Calculated properties

H-covered Ge(001)-2×1, reaction SiH3CH3(g) + H* → SiH2CH3* + H2(g) (exchange with a surface group; the two bonds swap partners) at a surface Sn atom next to Ge, 2.56 nm² cell; r2SCAN+rVV10; bond distance of the new Si-Sn bond in the product state 2.58 Å